Compound; Symmetry; Functional; ε1 at 633 nm; Imaginary part of the dielectric function at 633 nm
orthorhombic SnCdSbAs; I212121, #24; r2SCAN+rVV10; 9.8; 11
orthorhombic Ru3WV4; Pmmm, #47; DFT-r2SCAN; 3.9; 36
Nb3W2Mo4; P-3m1; DFT-r2SCAN; -3.4; 27
rhombohedral Rh3Hf2Mg2; R-3m, #166; DFT-r2SCAN; 2.3; 18
Mg4Sn5; I4/mmm; DFT-r2SCAN; -27; 24
orthorhombic Pd8Mg2Te; Immm, #71; DFT-r2SCAN; -5.6; 17
monoclinic Y6P3TeSe2; C2/m, #12; DFT-r2SCAN; 3.0; 2.6
YTi2Ni9; P4/mmm; DFT-r2SCAN; 1.5; 43
Au3GaAl2; P21/m; DFT-r2SCAN; -4.2; 27
trigonal In2Ag2MgBa; P-3m1, #164; DFT-r2SCAN; -4.7; 15
orthorhombic Al2RhSc; Cmcm, #63; DFT-r2SCAN; -3.7; 15
orthorhombic Ni5Fe; Cmmm, #65; DFT-r2SCAN; -11; 29